Simulation summary

boron at the coincidence interface joining the (111) face of copper to the tantalum-terminated (0001) face of trigonal Ta<sub>2</sub>N, solute coverage 1 atom per 0.72 nm², 13:9 coincidence cell, 13.9° rotation, Ta<sub>2</sub>N strained -1.2% and -1.2% by DFT (r2SCAN) (remark: not checked against measurements; an idealized interface, with no sites tried inside the Ta2N; the conductor would break within itself first) → free-surface segregation energy from an interstitial site in bulk Cu (negative if bound) (solute on the Ta2N fracture surface) -1.41 eV